Within r2SCAN+rVV10, amorphous HfO2 bearing 6.7 OH per nm², with adsorbed MoF6 (adsorbed without dissociation, 0.84/nm²) (remark: not checked against measurements; partly dissociated, with a bond stretched by over 18%; one small patch, and a learned potential made the glass; a bond of the surface opens) is found to have an adsorption energy (negative if bound) of -2.19 eV.

H2O adsorbed on Al-terminated γ-TiAl(110) was studied in RPBE//rev-vdW-DF2 (remark: the same calculation in rev-vdW-DF2 missed its lab check), where its adsorption energy (negative if bound) equals -0.27 eV.

Within RPA+rSE@PBEsol//r2SCAN+rVV10, SiH3(NMe2) adsorbed on bare Ge(100), with buckled dimers (p(2×2)) (coverage 0.78 per nm², intact) (remark: not checked against measurements) is found to have an adsorption energy (negative if bound) of -1.44 eV.

Within rev-vdW-DF2, BuOH adsorbed on bare Mo(110) (adsorbed without dissociation, 0.89/nm²) (remark: the same calculation in r2SCAN+rVV10 missed its lab check) is found to have an adsorption energy (negative if bound) of -1.10 eV.